Calculated properties

- monoclinic HfO2 (space group P21/c), C on O's site next to Mg on Hf's site, in its lowest form at each charge: DD-r2SCAN (remark: the supercell may bias an open shell's anisotropy; not checked against measurements) dE_f/dε for biaxial strain in the (001) plane, tension positive, q = 0 -18 meV/%, dE_f/dε (uniaxial stress ∥ [100], tensile ε > 0, q = 0) -82 meV/%